Simulation summary

* a-InZnO (In:Zn = 1:3), Zn atom (neighbours O at 1.96, 1.99 and 2.04 Å; H at 1.67 Å; nearest metal Zn at 2.83 Å; 1.67 Å from the defect) at an O vacancy holding two H (charge 0; as two H on metals; the missing O was bonded to 4 Zn; nearest metals Zn at 1.7 Å, Zn at 2.0 Å, Zn at 2.5 Å, Zn at 3.1 Å and Zn at 3.4 Å): HSE06 ΔSCF on r2SCAN geometries (remark: not checked against measurements; a learned potential made the glass; includes a lasting rearrangement of the glass) Zn 2p XPS binding energy shift vs. the mean over Zn atoms in the defect-free film 0.49 eV
* amorphous HfO2 on amorphous In2O3, In atom (bonded to 5 O at 2.08 to 2.19 Å; 2.3 Å from the defect's centre; 1.3 Å into the amorphous In2O3 from the interface) at an O vacancy (charge +2; 2.6 Å into the amorphous In2O3 from the interface) in a stack: PBEsol ΔSCF on HSE06 geometries (remark: atoms' shifts narrowly missed their lab check; one small model of the interface; includes a wider rearrangement of the stack) In 3d binding energy shift with respect to the same atom without the defect 0.50 eV, initial-state component of the In 3d CLS vs. the same atom in the defect-free cell 0.51 eV, In 3d chemical shift due to final-state effects, relative to the same atom in the defect-free system -0.01 eV
* (111)-oriented silver with a clean surface, etch step CH3F(g) → CH3 (on 2 Ag) + F (on 3 Ag) (CH3F breaking its C-F bond), 1.15 nm² slab cell: r2SCAN+rVV10 zero-point vibrational energy correction to the barrier from the adsorbed state -0.15 eV, zero-point energy correction to the transition-state energy, relative to the separated reactants -0.13 eV, ZPE correction to the adsorption energy before reaction 0.02 eV, zero-point energy correction to the reaction energy, from separated reactants to product -0.10 eV
* zirconium disilicide (ZrSi2) (space group Cmcm, no. 63), Cu_Zr defect: PBEsol on r2SCAN geometries (remark: not checked against measurements) dissolution energy of Cu with elemental bulk Cu and Zr as reference states 3.72 eV